clean Si(001)-2×1 with one As atom just underneath the site, reaction SiH4(g) → SiH3* + H* (dissociative adsorption) at the two atoms of one dimer (bare Si and bare Si), 2.36 nm² cell by transition-state theory on rev-vdW-DF2//r2SCAN+rVV10 (remark: r2SCAN+rVV10 missed its lab check on barriers) -> log10 r (r in s⁻¹ per free site), from the gas phase at 1 Torr and 400 °C 1.9, log10 r (r in s⁻¹ per free site), from the gas phase at 1 Torr and 600 °C 2.2, log10 r (r in s⁻¹ per free site), from the gas phase at 1 Torr and 800 °C 2.4, log10 r (r in s⁻¹ per free site), from the gas phase at 1 Torr and 1000 °C 2.6, log10(k/s⁻¹) from the adsorbed state at 400 °C 9.3, log10(k/s⁻¹) from the adsorbed state at 600 °C 10.0
the aqueous reaction H2O + In(OH)2(OIn(OH)2(H2O))(H2O) → In(OH)3(H2O) + In(OH)3(H2O), undissociated molecules at 1 mol/L in pure water, no explicit solvent by ωB97M-V/C-PCM//B3LYP-D4 (remark: checked against only a few measurements) -> ΔG of reaction (25 °C) 39.4 kJ/mol